Computed values

BaPt2Be2 [I4/mmm]; r2SCAN; ρ_calc 9.30 g/cm³; decomposition energy ΔE_d (compound minus competing phases) 76 meV per atom; E_coh 4.87 eV/atom; D(E_F) 0.26 per eV per atom
Bi2SbTe3 [P-3m1]; r2SCAN; magnetic moment 0.00 Bohr magnetons per atom
RaPo [P63/mmc]; r2SCAN; ρ_calc 7.08 g/cm³; decomposition energy ΔE_d (compound minus competing phases) 37 meV per atom; E_coh 3.56 eV/atom
rhombohedral YOF; Boltzmann equation in r2SCAN; off-diagonal share of the lattice thermal conductivity at 300 K from r2SCAN Boltzmann transport 4.98 %; κ_L,max/κ_L,min at 300 K (r2SCAN, BTE) 1.44; minimum over directions of the lattice thermal conductivity κ_l at 300 K from r2SCAN Boltzmann transport 5.85 W/m·K; r2SCAN average phonon linewidth-to-frequency ratio at 300 K 2.6 %; average lattice thermal conductivity at 300 K (r2SCAN) 7.58 W/m·K